Calculated properties

| crystal | system | theory | remark | result |
|---|---|---|---|---|
| clean TiN(100) | ordered monolayer of the alcohol C4H10O (R-OH → RO* + ½ H2, R = butyl), 4.48 molecules/nm², 2 per cell | rev-vdW-DF2 | - | no. of gauche bonds in tails 0 per cell; average number of bonds between adsorbate and surface, Nb 1 per molecule; average O(molecule)–Ti(surface) bond distance 1.85 Å |
| pristine (001) facet of monoclinic-phase ZrO₂ | ordered monolayer of the phosphonic acid C4H11O3P (R-PO(OH)2 → RPO3H* + H*, R = butyl, H* on a surface anion), 2.48 molecules/nm², 2 per cell | rev-vdW-DF2 | protons moved, so the layer isn't quite the equation's product; includes a rearrangement of the surface | no. of gauche bonds in tails 0 per cell; average number of bonds between adsorbate and surface, Nb 4 per molecule; average O(molecule)–Zr(surface) bond distance 2.27 Å |
| unpassivated (101̄0) face of wurtzite ZnO | ordered monolayer of the thiol C6H5F9S (R-SH → RS* + H*, R = 1H,1H,2H,2H-perfluorohexyl, H* on a surface anion), 1.99 molecules/nm², 1 per cell | rev-vdW-DF2 | - | no. of gauche bonds in tails 0 per cell; average number of bonds between adsorbate and surface, Nb 2 per molecule; average S(molecule)–Zn(surface) bond distance 2.40 Å |
| clean MgO(100) | ordered monolayer of the carboxylic acid C11H5F17O2 (R-COOH → RCOO* + H*, R = 1H,1H,2H,2H-perfluorodecyl, H* on a surface anion), 2.84 molecules/nm², 1 per cell | rev-vdW-DF2 | - | no. of gauche bonds in tails 0 per cell; average number of bonds between adsorbate and surface, Nb 2 per molecule; average O(molecule)–Mg(surface) bond distance 2.09 Å |
| pristine Ta(110) | ordered monolayer of the thiol C18H38S (R-SH → RS* + ½ H2, R = octadecyl), 5.21 molecules/nm², 2 per cell | rev-vdW-DF2 | - | no. of gauche bonds in tails 0 per cell; average number of bonds between adsorbate and surface, Nb 3.5 per molecule; average S(molecule)–Ta(surface) bond distance 2.52 Å |
| hydroxylated rutile SnO2(110), with 4.7 terminal OH and 4.7 bridging OH per nm² | ordered monolayer of the silanetriol C18H40O3Si (O-H* + R-Si(OH)3 → O-Si(OH)2R* + H2O, R = octadecyl), 3.11 molecules/nm², 2 per cell | rev-vdW-DF2 | sensitive to the slab's thickness; the silanes aren't cross-linked | no. of gauche bonds in tails 0 per cell; average number of bonds between adsorbate and surface, Nb 1 per molecule; average Si(molecule)–O(surface) bond distance 1.69 Å |
| hydroxylated α-Al₂O₃(0001) surface with 15.3 bridging OH groups per nm² | ordered monolayer of the aminosilane C15H35NOSi (O-H* + R-SiMe2(NMe2) → O-SiMe2R* + HNMe2, R = 11-hydroxyundecyl), 2.56 molecules/nm², 2 per cell | rev-vdW-DF2 | - | no. of gauche bonds in tails 1 per cell; average number of bonds between adsorbate and surface, Nb 1 per molecule; average Si(molecule)–O(surface) bond distance 1.67 Å |
| pristine Nb(110) | ordered monolayer of the amine C12H27N (R-NH2 → RNH2*, R = dodecyl), 3.72 molecules/nm², 2 per cell | rev-vdW-DF2 | - | no. of gauche bonds in tails 0 per cell; average number of bonds between adsorbate and surface, Nb 1 per molecule; average N(molecule)–Nb(surface) bond distance 2.35 Å |